Simulation summary

Compound	System	Method	Remark	Result
2×1-reconstructed Si(100) surface with each dimer atom capped by a single hydrogen atom	reaction Si-H* + AlH3(NMe3) → Si-AlH2(NMe3)* + H2 (ligand exchange on a hydrogen-ended surface), 1.18 nm² surface cell	HSE06-D3(BJ)//r2SCAN+rVV10	not checked against measurements; includes a rearrangement after desorption	energy of desorption of the volatile reaction product -0.06 eV
F/NH-terminated β-Si3N4(0001) (6.0 F/nm², 6.0 NH/nm²)	etch step (*N)SiF3 + Cl(g) → *N• + SiClF3(g) (Cl• breaking the last Si-N back bond, from the Si side; once the site has reacted with 2 HF), surface unit cell of 1.50 nm²	HSE06-D3(BJ)//r2SCAN+rVV10 with a CCSD(T) cluster correction	not checked against measurements	energy to desorb the gaseous product 0.37 eV
(101)-oriented SiO2 in the alpha-cristobalite phase with 4.9 surface Cl atoms per nm²	etch step (*O)3SiCl + HCl(g) + H2O(g) → (*O)2SiCl2 + *OH + H2O(g) (HCl breaking the Si-O back bond, with H2O as the proton's relay), 1.63 nm² supercell	r2SCAN+rVV10	not checked against measurements; a better way to the gas may need less	E_des of the gaseous product 0.47 eV
otherwise clean GaAs(111)B-2×2	reaction C(CH3)3* → H* + CH2C(CH3)2(g) (β-hydride elimination; the group's β H atom goes to the As atom that bore the alkyl) at two atoms of one trimer (As-C(CH3)3 and bare As), 1.66 nm² cell	RPBE//r2SCAN+rVV10	not checked against measurements; other bonds change too	desorption energy of the volatile product -0.20 eV
4H-SiC(0001), with one H on each top Si atom	etch step (*C)2SiF2 + HF(g) + H2O(g) → (*C)SiF3 + *CH + H2O(g) (HF breaking the Si-C back bond, with H2O as the proton's relay; once the site has reacted with 1 HF), 0.98 nm² cell	RPBE//r2SCAN+rVV10	not checked against measurements; a better way to the gas may need less; on the hexagonally stacked one of this polytype's two terraces; other bonds change too	E_des of the gaseous product -0.04 eV
hydroxylated α-Al2O3(0001), with 15.3 bridging OH per nm²	reaction O-H* + Sn(tBu)(NMe2)3 → O-Sn(tBu)(NMe2)2* + HNMe2 (first ligand exchange), 1.37 nm² cell	HSE06-D3(BJ)//r2SCAN+rVV10	not checked against measurements; includes a rearrangement after desorption; other bonds change too	energy of desorption of the volatile reaction product -1.05 eV
AlOF in amorphous form	ligand transfer F* + BBr3 → Br* + BFBr2, which hands Br to a top Al atom (originally bonded to 4 F and 2 O), surface unit cell of 1.39 nm²	rev-vdW-DF2//r2SCAN+rVV10	not checked against measurements; includes a rearrangement after desorption; one site of one small amorphous model; the starting site has a lower form	energy to desorb the gaseous product -0.49 eV